{"formula": "MgCdSn₂As₄", "sg": "No. 82", "xc": "HSE06@PBE", "theoretical band gap [eV]": 0.69}
{"formula": "Nb2WMo", "sg": "P2/m", "case": "-1.2% biaxial strain in the (100) plane", "xc": "LDA", "theoretical band gap [eV]": 0.00}
{"formula": "PbRu3O8", "sg": "C2/m", "case": "-2% uniaxial strain along [001]", "xc": "r²SCAN", "theoretical band gap [eV]": 0.00}
{"formula": "TiTaO4", "sg": "Cmmm", "xc": "HSE", "theoretical band gap [eV]": 0.00}